Simulation summary

1. Th2HfO6 [Immm]: r2SCAN+rVV10 crystal density 10.30 g/cm3, energy above the lowest-energy combination of other phases 109 meV/atom, cohesive energy of the solid 8.07 eV per atom
2. Ta2NbB6 [P6/mmm, no. 191]: DFT-r2SCAN crystal density 10.48 g/cm3, energy above the lowest-energy combination of other phases 44 meV/atom, cohesive energy of the solid 7.32 eV per atom, D(EF) 0.34 per eV per atom
3. Mg7TiO9 [I4/mcm, no. 140]: DFT-HSE06 crystal density 3.61 g/cm3, energy above the lowest-energy combination of other phases 25 meV/atom
4. Zr4Au2C3 [P-3m1]: DFT-r2SCAN crystal density 9.45 g/cm3, energy above the lowest-energy combination of other phases 61 meV/atom, cohesive energy of the solid 6.65 eV per atom, D(EF) 0.31 per eV per atom
5. ZnO [Immm]: DFT-r2SCAN crystal density 6.02 g/cm3, energy above the lowest-energy combination of other phases 86 meV/atom, cohesive energy of the solid 3.68 eV per atom; vs observed: ZnO (P63mc): cohesive energy = 728.18 kJ/mol (atomisation enthalpy at 298 K); ZnO (wurtzite, P63mc): density = 5.7 g/cm³ (300 K)
6. AcRhO3 [Pnma, no. 62]: r2SCAN+rVV10 crystal density 9.66 g/cm3, energy above the lowest-energy combination of other phases -89 meV/atom, cohesive energy of the solid 6.04 eV per atom
7. CaBe2As2 [P-3m1, no. 164]: r2SCAN+rVV10 crystal density 3.95 g/cm3, energy above the lowest-energy combination of other phases -107 meV/atom, cohesive energy of the solid 3.99 eV per atom
8. Be4CdPo3Te2 [Imm2, no. 44]: DFT-r2SCAN crystal density 6.49 g/cm3, energy above the lowest-energy combination of other phases 47 meV/atom, cohesive energy of the solid 3.00 eV per atom
9. NaGdGe28Te6Se24 [Pm, no. 6]: DFT-r2SCAN crystal density 5.28 g/cm3, energy above the lowest-energy combination of other phases 82 meV/atom, cohesive energy of the solid 3.37 eV per atom
10. MgCr3N4 [Pm-3m, no. 221]: DFT-r2SCAN crystal density 5.50 g/cm3, energy above the lowest-energy combination of other phases 74 meV/atom, cohesive energy of the solid 4.71 eV per atom, D(EF) 0.33 per eV per atom
11. Sr2CoRuO6 [C2/m]: DFT-r2SCAN crystal density 5.84 g/cm3, energy above the lowest-energy combination of other phases 3 meV/atom, cohesive energy of the solid 5.25 eV per atom
12. Rb2Ge2SiO7 [Cc, no. 9]: r2SCAN+rVV10 crystal density 3.99 g/cm3, energy above the lowest-energy combination of other phases 35 meV/atom, cohesive energy of the solid 5.12 eV per atom
13. Ba3Y2O5F2 [I4/mmm, no. 139]: DFT-r2SCAN crystal density 5.40 g/cm3, energy above the lowest-energy combination of other phases 21 meV/atom, cohesive energy of the solid 6.10 eV per atom
14. CaBiO(PO4) [P21/c]: DFT-r2SCAN crystal density 5.06 g/cm3, energy above the lowest-energy combination of other phases 23 meV/atom, cohesive energy of the solid 5.22 eV per atom
15. PrScS3 [Pnma, no. 62]: r2SCAN+rVV10 crystal density 4.20 g/cm3, energy above the lowest-energy combination of other phases -15 meV/atom
16. Zr12Sn2WTcO32 [Fmm2, no. 42]: DFT-r2SCAN crystal density 6.56 g/cm3, energy above the lowest-energy combination of other phases 105 meV/atom, cohesive energy of the solid 6.93 eV per atom
17. Pt3InGe5 [Imm2, no. 44]: DFT-r2SCAN crystal density 10.50 g/cm3, energy above the lowest-energy combination of other phases 50 meV/atom, cohesive energy of the solid 4.65 eV per atom, D(EF) 0.28 per eV per atom
18. WB3 [P-6m2, no. 187]: DFT-r2SCAN crystal density 10.28 g/cm3, energy above the lowest-energy combination of other phases 44 meV/atom, cohesive energy of the solid 6.90 eV per atom, D(EF) 0.26 per eV per atom
19. LiIn7Ge7O24(SO4) [P1, no. 1], ISPIN = 1: DFT-r2SCAN crystal density 5.32 g/cm3, cohesive energy of the solid 4.67 eV per atom
20. InTa2WSe6 [P-6, no. 174]: DFT-r2SCAN crystal density 7.46 g/cm3, energy above the lowest-energy combination of other phases 30 meV/atom, cohesive energy of the solid 4.90 eV per atom, D(EF) 0.33 per eV per atom
21. Ti2Ni4Pd5Al [P4/mmm, no. 123]: DFT (LDA) crystal density 9.77 g/cm3, energy above the lowest-energy combination of other phases 38 meV/atom, D(EF) 0.34 per eV per atom
22. ZrCl3 [C2/m, no. 12]: r2SCAN+rVV10 crystal density 3.23 g/cm3, energy above the lowest-energy combination of other phases 4 meV/atom, cohesive energy of the solid 4.59 eV per atom; vs observed: ZrCl3 (hexagonal): density = 3 g/cm³
23. CoTcSi14N32 [P-1, no. 2]: DFT-r2SCAN crystal density 4.61 g/cm3, energy above the lowest-energy combination of other phases 418 meV/atom, cohesive energy of the solid 5.25 eV per atom
24. SnB6 [R-3m, no. 166]: DFT-r2SCAN crystal density 3.62 g/cm3, energy above the lowest-energy combination of other phases 207 meV/atom, cohesive energy of the solid 5.57 eV per atom
25. KNaBaCu4O8 [Fmm2, no. 42]: r2SCAN+U crystal density 4.40 g/cm3, energy above the lowest-energy combination of other phases 22 meV/atom
26. Ca4Cu3Ga [Pm, no. 6]: DFT-r2SCAN crystal density 3.18 g/cm3, energy above the lowest-energy combination of other phases 37 meV/atom, cohesive energy of the solid 3.04 eV per atom, D(EF) 0.64 per eV per atom
27. Ti2Co2Au2Al [I4/mmm, no. 139]: DFT-r2SCAN crystal density 10.38 g/cm3, energy above the lowest-energy combination of other phases 141 meV/atom, cohesive energy of the solid 4.59 eV per atom, D(EF) 0.51 per eV per atom
28. CsY18Au38 [Fmm2, no. 42]: DFT-r2SCAN crystal density 12.13 g/cm3, energy above the lowest-energy combination of other phases 29 meV/atom
29. TiTaAuN [P-3m1, no. 164]: DFT-r2SCAN crystal density 13.09 g/cm3, energy above the lowest-energy combination of other phases 67 meV/atom, cohesive energy of the solid 6.20 eV per atom, D(EF) 0.65 per eV per atom
30. TlInF4 [C2/c, no. 15]: DFT-r2SCAN crystal density 6.51 g/cm3, energy above the lowest-energy combination of other phases -5 meV/atom, cohesive energy of the solid 3.89 eV per atom
31. RaZrTi5O3N5 [I4/mmm]: DFT-r2SCAN crystal density 6.34 g/cm3, energy above the lowest-energy combination of other phases 72 meV/atom, cohesive energy of the solid 6.59 eV per atom, D(EF) 0.24 per eV per atom
32. NdAgO2 [R-3m, no. 166]: DFT-r2SCAN crystal density 6.37 g/cm3, energy above the lowest-energy combination of other phases 22 meV/atom